{"compound": "Cr2(PO4)3", "space_group": "R-3", "method": "HSE06", "largest principal hole effective mass [m_e]": 32, "valence-band density-of-states effective mass [m_e]": 6.4, "300 K effective density of valence-band states N_V [cm⁻³]": 4.1e+20}